Calculations on the neutral silver self-interstitial ($\mathrm{Ag_{i}}$) in RbAg$_{3}$Se$_{2}$ (P$\bar{3}$m1, no. 164) (supercell size: 36 atoms, reference: pure elements) with HSE06 hybrid DFT (remark: doubtful: it includes the strain energy of another functional's geometry) yield a formation enthalpy of 1.69 eV.

With DFT-LDA, we obtain for a neutral vacancy on the chromium sublattice (VCr) in MoCr$_{4}$ (I4/m, no. 87) (25-atom host supercell, Mo-rich regime) (remark: doubtful: it includes the strain energy of another functional's geometry) a formation enthalpy of 3.09 eV.

Calculations on a neutral vacancy on the niobium sublattice (VNb) (site 1 of 2) in TaNb$_{2}$WP$_{4}$ (Pmm2, no. 25) (supercell size: 32 atoms, reference: pure elements) with r2SCAN meta-GGA yield a formation enthalpy of 4.01 eV.

Calculations on a neutral Pt vacancy (site 4 of 5) in MnPt14Pd (P4/mmm) (32-atom cell, from the pure elements) with PET-OMat-S (machine-learned potential) yield a formation enthalpy of 1.08 eV.

Calculations on a neutral O interstitial in Zr5N2 (P-1) (28-atom cell, N-rich) with DFT-LDA (remark: doubtful: it includes the strain energy of another functional's geometry) yield a formation enthalpy of -5.93 eV.

With r2SCAN meta-GGA, we obtain for neutral scandium on the aluminum site (ScAl) in L12 ScAl$_{3}$ (32-atom host supercell, Sc-rich regime) a formation enthalpy of 0.12 eV.

With vdW-DF2, we obtain for neutral aluminum on the titanium site (AlTi) in TiAl$_{2}$Cl$_{8}$ (C2/c, no. 15) (supercell size: 44 atoms, reference: pure elements) (remark: doubtful: it includes the strain energy of another functional's geometry) a formation enthalpy of 1.73 eV.

With HSE06 hybrid DFT, we obtain for a neutral Mo-on-Nb antisite (site 3 of 3) in Nb3Mo4 (R3m) (28-atom cell, Mo-rich) (remark: doubtful: it includes the strain energy of another functional's geometry) a formation enthalpy of -0.11 eV.

With PET-OMat-S (machine-learned potential), we obtain for a neutral Au vacancy (14-fold site) in Mg2Au4CuSn (R-3m) (32-atom cell, from the pure elements) a formation enthalpy of 0.43 eV.

Calculations on a neutral Mo interstitial in Ca6MoO8 (Fm-3m) (30-atom cell, from the pure elements) with r2SCAN meta-GGA yield a formation enthalpy of 2.88 eV.

Calculations on a neutral vacancy on the palladium sublattice (VPd) in PdFeCl$_{4}$ (I$\bar{4}$, no. 82) (supercell size: 24 atoms, reference: pure elements) with DFT (PBEsol) yield a formation enthalpy of 0.15 eV.

Calculations on a neutral vacancy on the tin sublattice (VSn) (site 2 of 2) in MgSn$_{2}$O$_{5}$ (Cmc2$_{1}$, no. 36) (supercell size: 32 atoms, reference: pure elements) with r2SCAN meta-GGA yield a formation enthalpy of 8.43 eV.

Calculations on neutral antimony on the phosphorus site (SbP) in GaB$_{4}$P$_{4}$Sb (I$\bar{4}$, no. 82) (supercell size: 30 atoms, reference: pure elements) with N12 (remark: doubtful: it includes the strain energy of another functional's geometry) yield a formation enthalpy of 1.71 eV.

Calculations on neutral lanthanum on the copper site (LaCu) in LaCuO$_{3}$ (R$\bar{3}$c, no. 167) (supercell size: 40 atoms, reference: pure elements) with PET-OMat-S (machine-learned potential) yield a formation enthalpy of -3.64 eV.

Calculations on the neutral antimony self-interstitial ($\mathrm{Sb_{i}}$) in In$_{4}$Al$_{2}$P$_{5}$Sb (P1, no. 1) (supercell size: 48 atoms, reference: pure elements) with LAK (remark: doubtful: it includes the strain energy of another functional's geometry) yield a formation enthalpy of 5.17 eV.

With r2SCAN meta-GGA, we obtain for a neutral vacancy on the oxygen sublattice (VO) (next to 2 Ir and 4 Li) in Li$_{3}$IrO$_{4}$ (P$\bar{1}$, no. 2) (supercell size: 32 atoms, reference: pure elements) a formation enthalpy of 3.24 eV.